Calculated properties

According to r2SCAN meta-GGA, a symmetric Σ5 [001] tilt grain boundary on the (310) plane of CsCl-type NiAl containing Al in place of Ni (solute coverage 1.29 atoms/nm²) (remark: not checked against measurements) has a segregation energy from the same sort of site in bulk NiAl (negative if bound) at the most stable site of -0.93 eV.